NbTaScLaO8 (space group No. 82) by PBEsol (remark: doubtful: the cell and its end members may not have kept one structure) => E_mix (ref. LaScTa2O8 and LaScNb2O8, both I-4) -1.092 meV atom⁻¹